DFT results

At the r2SCAN meta-GGA level, the neutral point defect V(S) (site 3 of 3) in LiTi3S6 (P-3m1) (40-site supercell) shows a N(E) within ~0.4 eV of EF of 0.429 states/eV per atom.

At the DFT (PBEsol) level, the point defect Hf(Sc) in fcc Sc (substitution level 1/27) shows a N(E) within ~0.4 eV of EF of 1.728 states/eV per atom.

At the LAK level, CaCdSn (P31m) shows a N(E) within ~0.4 eV of EF of 0.093 states/eV per atom.

According to r2SCAN meta-GGA, the neutral point defect V(S) (next to 1 Mo and 2 Ti) in TiMo2ReS8 (Pmm2) (24-site supercell) has a N(E) within ~0.4 eV of EF of 0.336 states/eV per atom.

According to r2SCAN meta-GGA, CoNiSi4 (R-3m) has a N(E) within ~0.4 eV of EF of 0.172 states/eV per atom.

According to revPBE, the neutral point defect V(Ti) in TiTaNbC3 (P3m1) (24-site supercell) has a N(E) within ~0.4 eV of EF of 0.272 states/eV per atom.

According to DFT (PBEsol), AuIn2Sn2 (Fmm2) (remark: doubtful) has a N(E) within ~0.4 eV of EF of 0.469 states/eV per atom.

According to DFT-LDA, a 2D sheet of ordered Hf0.5Ti0.5Te1.5Se0.5 has a N(E) within ~0.4 eV of EF of 0.362 states/eV per atom.

At the r2SCAN+rVV10 level, the neutral point defect V(Cu) (site 3 of 5) in Cu7Zn (P2/m) (32-site supercell) shows a N(E) within ~0.4 eV of EF of 0.295 states/eV per atom.

According to DFT (PBEsol), the point defect Br(Se) in MgSe2 (P63/mmc) (substitution level 1/16) has a N(E) within ~0.4 eV of EF of 0.226 states/eV per atom.

At the DFT-LDA level, ZrVC2 (P4/mmm) shows a N(E) within ~0.4 eV of EF of 0.441 states/eV per atom.

At the DFT (PBEsol) level, the neutral point defect V(P) (next to 2 In and 4 Y) in Y3InP4 (Pm-3m) (32-site supercell) shows a N(E) within ~0.4 eV of EF of 0.258 states/eV per atom.

At the DFT (PBEsol) level, the point defect Ga(Al) in MoNiCuAl (Pmmm) (25% Ga substitution) shows a N(E) within ~0.4 eV of EF of 0.960 states/eV per atom.

At the SCAN level, Hf4TaC5 (I4/m) shows a N(E) within ~0.4 eV of EF of 0.168 states/eV per atom.

According to DFT (PBEsol), WP (I41md) has a N(E) within ~0.4 eV of EF of 0.502 states/eV per atom.

According to PW91, the point defect Hf(Mg) in C15 MgZn2 (Fd-3m) (substitution level 1/8) has a N(E) within ~0.4 eV of EF of 0.313 states/eV per atom.

According to DFT (PBEsol), the point defect Ga(Ni) in hexagonal NiTe (+0.5% (0001) epitaxial strain, dopant fraction 1/16) has a N(E) within ~0.4 eV of EF of 0.617 states/eV per atom.

According to r2SCAN meta-GGA, the point defect Al(Si) in TaSi2 (P3212) (substitution level 1/18) has a N(E) within ~0.4 eV of EF of 0.277 states/eV per atom.

According to optB88-vdW, the neutral point defect N(i) in rock-salt HfN (Fm-3m) (32-site supercell) has a N(E) within ~0.4 eV of EF of 0.291 states/eV per atom.

At the vdW-DF2 level, gray tin (Sn) shows a N(E) within ~0.4 eV of EF of 0.186 states/eV per atom.

According to r2SCAN meta-GGA, Pt7Au (Fm-3m) has a N(E) within ~0.4 eV of EF of 1.220 states/eV per atom.

According to DFT (PBEsol), Sb substituting for Si (site 5 of 6) in Si6C5Ge (Cm) (16.7% Sb) has a N(E) within ~0.4 eV of EF of 0.208 states/eV per atom.

At the DFT-LDA level, rock-salt CdO shows a N(E) within ~0.4 eV of EF of 0.058 states/eV per atom.

According to DFT (PBE), the neutral point defect V(Si) (site 3 of 7) in ordered TaWGe0.5Si3.5 (Imm2) (24-site supercell) has a N(E) within ~0.4 eV of EF of 0.375 states/eV per atom.